| Compound | System | Functional | Remark | Result |
|---|---|---|---|---|
| undercoordinated C atom with three Si neighbours near the interface of 4H-SiC/SiO₂ on the polar faces of the 4H-SiC | 0.8 Å into the 4H-SiC from interface 2, the C face, (000-1), of 4H-SiC against SiO2, total charge 0, reaction: C• + HF → C-F + H | r2SCAN+rVV10 | one path at one site in one model; not checked against measurements | Ea (forward) 2.67 eV; Ea,rev 0.73 eV; reaction energy ΔEr (EFS − EIS) 1.95 eV |
| regular arsenic-arsenic bond near the interface of Al₂O₃ with the arsenic-terminated (001) face of In₀.₅Ga₀.₅As | 1.2 Å into the In0.5Ga0.5As from interface 2, the lower As-terminated (001) face of In0.5Ga0.5As against Al2O3, total charge 0, reaction: As-As + H2 → As-H + H-As | RPBE | one path at one site in one model; a higher saddle may be missing; more than one step, with one saddle converged; not checked against measurements | Ea (forward) 1.20 eV; Ea,rev 0.99 eV |